gamma-InSe [R3m], arsenic in an interstitial position, Δμ_i = 0 for all elements, relative to the elemental phases; r2SCAN+rVV10 with HSE06 band edges (remark: a lower state may be missing; not checked against measurements); formation energy with the Fermi level at midgap: 1.88 eV; stable charge state q at midgap E_F: 0.00 e
Mo(PhEt) adsorbed on Mo(110) precovered with 8.0 O per nm², 1.12 nm² cell, PhEt: ethylbenzene; RPBE//rev-vdW-DF2 (remark: the same calculation in rev-vdW-DF2 missed its lab check on clean surfaces; it binds differently on the clean surface); ΔΔE_ads vs. clean surface (positive = weaker binding): 0.49 eV
C [Fd-3m], Ga on C's site, charge -1, no free-carrier scattering, 1e20 defects/cm³; HSE06 (partly with r2SCAN force constants) + T-matrix and Boltzmann transport (remark: the same calculation in r2SCAN missed its lab check on dopants that give free carriers); average defect scattering rate of 4 THz phonons from the force-constant difference alone: 0.097 ns⁻¹; average defect scattering rate of 6 THz phonons from the force-constant difference alone: 0.51 ns⁻¹; average defect scattering rate of 8 THz phonons from the force-constant difference alone: 1.8 ns⁻¹; average defect scattering rate of 12 THz phonons from the force-constant difference alone: 14 ns⁻¹; average defect scattering rate of 16 THz phonons from the force-constant difference alone: 120 ns⁻¹; average defect scattering rate of 24 THz phonons from the force-constant difference alone: 84 ns⁻¹
pseudomorphic Ti on Pt(100), 3 monolayers; r2SCAN+rVV10; work function (WF): 4.17 eV; shortest distance between the first layer and substrate Pt atoms: 2.70 Å; size of the outermost atomic layer's Hirshfeld spin moment, per atom: 1.14 μB; d-band center of the top layer relative to the Fermi level: 1.27 eV
gaseous FeF3, name: iron trifluoride; binary-encounter-Bethe (BEB) theory on Hartree-Fock orbitals with an ωB97M-V threshold (remark: not checked against measurements; Hartree-Fock's electronic state may differ from DFT's); Maxwellian-averaged ionization rate coefficient at an electron temperature of 2 eV: 1.3e-17 m³/s; Maxwellian-averaged ionization rate coefficient at an electron temperature of 3 eV: 2.2e-16 m³/s; Maxwellian-averaged ionization rate coefficient at an electron temperature of 5 eV: 2.6e-15 m³/s; Maxwellian-averaged ionization rate coefficient at an electron temperature of 10 eV: 2.2e-14 m³/s
amorphous In-Ga-Zn-O (In:Ga:Zn = 1:1:4), In atom (bonded to 6 O; to 5 O without the defect; 1.85 Å from the defect) at an O vacancy (charge +2; the missing O was bonded to 2 In, 1 Ga and 1 Zn; nearest metals In at 1.9 Å, Zn at 2.0 Å, Ga at 2.4 Å, In at 2.6 Å and Zn at 3.2 Å); HSE06 on r2SCAN geometries (remark: such values missed their lab check, which had only other elements; a learned potential made the glass); ¹¹⁵In quadrupole coupling C_Q (eQV_zz/h): 222 MHz
Si [Fd-3m], shear displacement of 1/6[11-2] across the (111) slip plane, slip between the narrowly spaced planes (glide set), 10×10²⁰ valence-band holes per cubic centimetre; LDA on r2SCAN geometries (remark: not checked against measurements); unstable stacking fault energy γ_usf with relaxation only normal to the slip plane: 1538 mJ/m²; generalised stacking fault energy at complete slip, with relaxation restricted to the normal direction: 26.0 mJ/m²
a 6-atom Mo cluster on bare GaN(10-10); r2SCAN+rVV10 (remark: this method missed its lab check; reactions weren't searched for, so a lower one may exist); energy of the surface-bond-breaking configuration relative to the lowest-energy intact configuration: 0.06 eV
W(CO)6 on mono-Cl-terminated Ge(100)-(2×1), both dimer atoms carrying one Cl each, molecular adsorption, coverage 0.78 nm⁻²; r2SCAN+rVV10; nearest nonbonded approach of adsorbate W to surface Cl: 4.09 Å; largest Δd(W-C) on adsorption: -0.012 Å
aqueous [Au(C2H7NO)(H2O)3]³⁺, square planar, singlet, ligand bound by 1 amine N, protonated at alcohol O; ligand, in any protonation state: ethanolamine; B3LYP-D4/C-PCM with 12 explicit outer waters; avg. d(Au–N_amine): 2.031 Å; average Au–O distance to the coordinated water molecules: 2.021 Å; number of hydrogen bonds donated to outer-sphere water molecules: 8; number of H-bonds accepted by the solute from the outer waters: 0.00
amorphous InGaZnO4 of low density (4.75 g/cm³), O atom (bonded to 1 In and 2 Ga at 1.88 to 2.13 Å), defect-free, quenched sample 6; r2SCAN with semicore states (remark: such values missed their lab check; a learned potential made the glass); oxygen-17 quadrupolar coupling C_Q: 4.15 MHz
B2 on tetragonal MoSi2(112) with Si termination; r2SCAN+rVV10//rev-vdW-DF2 (remark: the same calculation in rev-vdW-DF2 missed its lab check); formation energy w.r.t. BH3(g) + H2(g): -1.05 eV
otherwise hydrogen-covered silicon (001)-(2×1) surface, reaction SiH2CH3* + H* → SiH2* + CH4(g) (elimination from an adsorbed fragment; the group's CH3 leaves with the other site's H) at neighbouring atoms of two dimers in one row (Ge-SiH2CH3 and Ge-H), 2.36 nm² surface cell; r2SCAN+rVV10 (remark: the path's product lies well above the lowest); ZPE contribution to the reaction energy, taken to the separated products: 0.00 eV
first transition state in the aqueous cleavage of the Si-O bond of Si(CH3)3-OSiH3 (a cluster model of a low-k organosilicate) by NH2O⁻, 3 further explicit waters, etchant at 1 mol/L, associative path; at this point: Si-O forms; B3LYP-D4/C-PCM; Si–O(leaving group) distance: 1.745 Å; magnitude of the imaginary frequency ν‡: 74 cm⁻¹; incipient Si–O bond length: 2.429 Å; angle of the bond being formed to the leaving-group bond: 178 °
benzotriazole adsorbed on bare Co(0001), molecular adsorption, coverage 1.19 nm⁻²; vdW-DF2; shortest bond from adsorbate N to surface Co: 1.98 Å
Pt3NaB [P6/mmm], DFT-r2SCAN optimised crystal structure; HSE06 hybrid DFT; Sharvin conductance per unit area through the (0001) plane: 0.518 ×10¹⁵ S/m²; Sharvin conductance per unit area through the (10-10) plane: 0.458 ×10¹⁵ S/m²; Sharvin conductance per unit area through the (11-20) plane: 0.474 ×10¹⁵ S/m²; Sharvin conductance per unit area through the (10-11) plane: 0.537 ×10¹⁵ S/m²
AlOF (amorphous), reaction Al* + 3 F* + 2 Hhfac(g) → Al vacancy + AlF(hfac)2(g) + 2 HF(g) at a top Al atom (originally bonded to 4 F and 2 O), rebuilt surface geometry, in-plane cell area 1.39 nm²; RPBE//r2SCAN+rVV10 (remark: r2SCAN+rVV10 missed its lab check on which materials etch; one site of one small amorphous model); overall reaction energy per atom removed: 2.58 eV
monoclinic ZrO2, magnesium-for-zirconium substitution, q = -2, defect density 1×10²⁰ cm⁻³, without phonon-carrier scattering, orientational average; PBEsol (partly with r2SCAN force constants) + T-matrix and Boltzmann transport (remark: the same calculation in r2SCAN missed its lab check on dopants that give free carriers; the defect's scattering is probably a little low; the host's anharmonic force constants fit less well than usual); κ_L (300 K, boundary MFP 20 nm): 4.64 W/(m K); κ_L (300 K, boundary MFP 100 nm): 6.58 W/(m K); κ_L (300 K, boundary MFP 1000 nm): 8.51 W/(m K)
methylated amorphous SiO2 with 2.8 Si-CH3/nm² and 1.4 OH/nm² (model of SiOCH), full inhibitor layer of HCOOH (bound by HCOOH + OH* → CHO2* + H2O), surface cell area 1.45 nm², 1.4 molecules nm⁻²; r2SCAN+rVV10 (remark: another form might fill its gaps; one patch of a glass that a learned potential made; the full layer is unfavourable at 200 °C and 100 Pa; the slab may have a lower form); largest opening diameter after removal of the most weakly bound molecule: 12.3 Å; fractional coverage based on van der Waals radii: 0.18; largest gap diameter: 9.2 Å; mean height of the topmost atoms of the molecules above the surface: 1.1 Å
oxygen vacancy with incorporated hydrogen near the interface between amorphous Al2O3 and the amorphous InGaZn4O7 beneath it, 1.0 Å from interface 1 on the amorphous InGaZn4O7 side; r2SCAN meta-GGA (remark: one site in one model; one charge is only metastable; the glass itself may hold the carrier; the passivant doesn't stay bonded at the defect; includes a wider rearrangement of the stack; its depth differs with its charge; the same calculation in HSE06 missed its lab check); (+3/+1) charge transition level above the VBM of amorphous InGaZn4O7: 1.33 eV
theta-Al2O3, vacancy-assisted diffusion of substitutional gallium on aluminum sites, path: the lowest for long-range travel along one line, charge -3; HSE06 hybrid DFT (remark: a rival form or path lies close; not checked against measurements); lowest eigenvalue of the saddle-point elastic dipole tensor relative to the orientation-averaged ground state (positive for lattice expansion): -5.6 eV; second-largest eigenvalue of the migration dipole tensor P_sad − ⟨P_gs⟩, ground state averaged over its orientations, positive sign for dilation: -4.5 eV; largest principal value of the saddle-point elastic dipole tensor relative to the orientationally averaged ground-state dipole tensor (positive for lattice expansion): 6.5 eV
clean TiN(100), reaction Ru(dmbd)(CO)3 → Ru(dmbd)(CO)2* + CO* (Ru(dmbd)(CO)3 = tricarbonyl(2,3-dimethylbutadiene)ruthenium) at a full inhibitor layer of acetic acid (bound by AcOH → C2H3O2* + ½ H2; 5.6 per nm²), 1.78 nm² surface unit cell, gas-phase pressure of 10 Pa; transition-state theory on rev-vdW-DF2//r2SCAN+rVV10 (remark: not checked against measurements; from a constrained structure, not a true saddle; its electronic state is in doubt; the final products' energy is unknown; with estimated vibrations); log10(net TOF / s⁻¹) at 150 °C, without competing reactions: -41.5; log10(net TOF / s⁻¹) at 250 °C, without competing reactions: -34.1; log10(net TOF / s⁻¹) at 350 °C, without competing reactions: -29.1
amorphous In-Ga-Zn-O (In:Ga:Zn = 10:1:1), In atom (bonded to 6 O; 3.31 Å from the defect) at an O vacancy holding two H (charge 0; as two H on metals; the missing O was bonded to 4 In; nearest metals In at 2.1 Å, In at 2.2 Å, In at 2.3 Å, In at 2.3 Å and In at 3.4 Å); LAK on r2SCAN geometries (remark: such values missed their lab check, which had only other elements; a learned potential made the glass; the sign means little, as η is near 1); ¹¹⁵In quadrupole coupling C_Q (eQV_zz/h): 130 MHz
TiSi2 [Fddd], indium-for-silicon substitution, element-rich limits at μ_i = μ_i(pure element) or where a vacancy formation energy reaches zero, other compounds neglected; PBEsol on r2SCAN geometries (remark: not checked against measurements); In impurity formation energy in the Ti-rich limit, referenced to bulk In: 0.96 eV; In impurity formation energy in the Si-rich limit, referenced to bulk In: 1.96 eV
WC [P-6m2], free-standing 4.97 nm thick (0001) film, 35 atomic layers, both faces W-terminated, 300 K, current along [11-20]; PBEsol on rescaled r2SCAN geometries (remark: not checked against measurements); Sharvin conductance per unit width: 20.8 G₀/nm; area-normalized ballistic conductance: 0.326 ×10¹⁵ S/m²; ballistic G/A as a fraction of the bulk value: 1.07; fraction of bulk conductivity at the same constant scattering time: 1.08
a-GaZnO (Ga:Zn = 2:1), O atom (neighbours Ga at 1.88 Å (which has 3 O), Ga at 1.89 Å (4 O), Zn at 2.09 Å (4 O); 3.22 Å from the defect) at an O vacancy (charge +1; the missing O was bonded to 2 Ga and 1 Zn; nearest metals Ga at 1.9 Å, Zn at 2.3 Å, Ga at 2.4 Å, Ga at 2.9 Å and Ga at 3.3 Å); LAK on r2SCAN geometries (remark: not checked against measurements; a learned potential made the glass; this form is never the stable one in HSE06); isotropic ¹⁷O hyperfine constant a_iso: -31.4 MHz; principal ¹⁷O HFCC (smallest in magnitude): -21.2 MHz; principal value of A(¹⁷O) with the second-largest magnitude: -21.4 MHz; ¹⁷O hyperfine principal value (largest in magnitude): -51.4 MHz
gas-phase atomization of CdI to Cd + I; PBE0-D3(BJ)//ωB97X-D3(BJ) (remark: not checked against measurements); D_0: 1.14 eV
SiH4 on a free-standing WS2 monolayer, molecular adsorption, coverage 0.72 nm⁻²; r2SCAN+rVV10; nearest nonbonded approach of adsorbate Si to surface S: 3.46 Å; largest Δd(Si-H) on adsorption: 0.002 Å
wurtzite-structure Al0.75Sc0.25N with 6.25% cation-site occupancy by zirconium and 2.08% charge-compensating metal-site vacancies, (0001) film, -1% epitaxial strain, one Al32Sc12Zr3N48 SQS supercell, single-domain state; r2SCAN meta-GGA (remark: not checked against measurements); C11: 311 GPa; C12: 159 GPa; C13: 126 GPa; C33: 232 GPa; C44: 99 GPa
interstitially incorporated Na in H-containing amorphous SiOCN (11% H), in charge state +1, mean value across supercells; r2SCAN meta-GGA (remark: the glass is a bond-switching model); QTAIM charge of Na at the start of migration: 0.92 e; total magnetic moment in the initial state of migration: 0 μB; distance from Na to its nearest atom at the start of migration: 2.42 Å; initial-state strain energy of the glass matrix for migration: 0.29 eV
Ru (0001), bare, reaction MoCl5 → MoCl4* + Cl* at a full inhibitor layer of butanethiol (bound by BuSH → C4H9S* + ½ H2; 5.7 per nm²), 1.57 nm² surface unit cell, gas-phase pressure of 10 Pa; transition-state theory on rev-vdW-DF2//r2SCAN+rVV10 (remark: not checked against measurements; each molecule is taken to wait as the bound ion; from a constrained structure, not a true saddle; its electronic state is in doubt; the inhibitors move aside, over an unknown barrier; the top may be a constrained point on the way into the layer; with estimated vibrations); log10 of the rate constant of the reverse reaction in s⁻¹ at 400 °C: -6.0; log10 of the reactive sticking probability at 400 °C: -16.0
interfacial Cl in the Cu(111)/Si3N4(0001) coincidence interface (beta polymorph of Si3N4), one solute per 0.50 nm² of interface, lattice-matched at 9:1 surface cells with a 0° twist, mismatch strain of -0.3% and -0.3% taken up by Si3N4; DFT (PBEsol) (remark: not checked against measurements; an idealized interface, with no sites tried inside the Si3N4); min E_seg vs. substitutional solute in bulk Cu (E_seg < 0: segregation favored): -1.24 eV